DFT results

1. low quartz (SiO2), Al on the Si site neighboring Cu at an interstitial site, charge +1, spin 1/2, about C1 symmetry, nucleus: O with 2 Si at 1.63 to 1.66 Å, 2.4 Å from the atom with the most spin: DD-PBE0 on HSE06 geometries ¹⁷O isotropic hyperfine coupling constant -8.94 MHz, ¹⁷O dipolar hyperfine coupling T (A∥ = a_iso + 2T) -2.84 MHz, CQ(¹⁷O) -5.02 MHz, spin-up minus spin-down electron count in the atom's Voronoi cell 0.011 electrons
2. m-HfO2, Mn on the Hf site, charge +2, spin 5/2, about C1 symmetry, nucleus: O with 1 Mn at 1.83 Å and 2 Hf at 2.12 to 2.17 Å, 1.83 Å from the atom with the most spin: DD-PBE0 on HSE06 geometries ¹⁷O isotropic hyperfine coupling constant -2.07 MHz, ¹⁷O dipolar hyperfine coupling T (A∥ = a_iso + 2T) -4.15 MHz, CQ(¹⁷O) -4.16 MHz, spin-up minus spin-down electron count in the atom's Voronoi cell 0.108 electrons